optB88-vdW//PBE0-D3(BJ) predicts that the gas-phase reaction Al(CH2CHCH2)I2 → Al(CH2CHCH)I + HI (remark: the same calculation in ωB97M-V missed its lab check on main-group barriers; the saddle lies below the separated products) has an activation enthalpy at 298 K (one step) of 200.7 kJ/mol.
PW6B95-D3(BJ)//ωB97X-D3(BJ) gives the ligand redistribution MoOF4(g) + SiH(CH3)3(g) → MoH(O)F3(g) + SiF(CH3)3(g) (remark: not checked against measurements; part of the path wasn't followed, so the barrier may be higher) a Δ‡H at 298 K (singlet PES, referenced to separated reactants) of 50.6 kJ/mol.
PW6B95-D3(BJ)//ωB97X-D3(BJ) predicts that the gas-phase oxygen transfer WO2Cl2 + CO → WOCl2 + CO2 (remark: the same calculation in ωB97M-V missed its lab check on activation energies; the saddle lies below the separated products; strong spin-orbit coupling is left out) has a Δ‡H at 298 K (singlet PES, referenced to separated reactants) of 96.8 kJ/mol.
ωB97M-V//PBE0-D3(BJ) predicts that the gas-phase reaction SbH2(NHtBu) → SbH + tBuNH2 (remark: not checked against measurements; the products need a change of spin) has an enthalpy of activation at 298 K (one step) of 179.5 kJ/mol, a ΔG‡ (298 K, 1 bar), one step of 179 kJ/mol, a ΔG‡ (500 K, 1 bar), one step of 180 kJ/mol and a ΔG‡ (700 K, 1 bar), one step of 181 kJ/mol.
ωB97M(2)//PBE0-D3(BJ) gives the gas-phase reaction Mo(NMe2)4 → MoH(NMe2)3 + MeN=CH2 (remark: not checked against measurements; the saddle lies below the separated products; the products need a change of spin) an enthalpy of activation at 298 K (one step) of 115.5 kJ/mol.
ωB97M-V//PBE0-D3(BJ) gives the gas-phase reaction GeCl3(NMe2) → GeHCl3 + MeN=CH2 (remark: not checked against measurements) an enthalpy of activation at 298 K (one step) of 308.1 kJ/mol, a ΔG‡ (298 K, 1 bar), one step of 307 kJ/mol, a ΔG‡ (500 K, 1 bar), one step of 307 kJ/mol and a ΔG‡ (700 K, 1 bar), one step of 308 kJ/mol.
ωB97M-V gives the gas-phase reaction WBr4 + H2 → WHBr3 + HBr (remark: not checked against measurements; oxidative addition wasn't searched) a ΔH‡ (298 K), one step, relative to separated reactants of 114.7 kJ/mol, a ΔG^‡ at 298 K, 1 bar for one step, referenced to isolated reactants of 144 kJ/mol, a ΔG^‡ at 500 K, 1 bar for one step, referenced to isolated reactants of 165 kJ/mol, a ΔG^‡ at 700 K, 1 bar for one step, referenced to isolated reactants of 185 kJ/mol and an activation entropy ΔS‡ at 298 K and 1 bar, elementary step, referenced to the isolated reactants of -100 J/(mol K).
PBE0-D3(BJ)//ωB97X-D3(BJ) gives the gas-phase ligand exchange WOF4 + SiH2Cl2 → WOClF3 + SiH2ClF (remark: not checked against measurements; part of the path wasn't followed, so the barrier may be higher) a Δ‡H at 298 K (singlet PES, referenced to separated reactants) of 50.9 kJ/mol.